Mg3ZnO4 (space group Cmmm), +2.4% biaxial strain in the (001) plane
functional: GW (G0W0@PBE)
computed E_gap: 5.14 eV

NaCoO2 (space group P-3m1)
functional: GW (G0W0@PBEsol)
computed E_gap: 1.63 eV

AlGa3N2Sb2 (space group No. 8), under 3 GPa pressure
functional: DFT (PBEsol)
computed E_gap: 0.00 eV

Al4PSb3 (space group No. 25), (001) in-plane biaxial strain of +2%
functional: GW (G0W0@PBE)
computed E_gap: 1.23 eV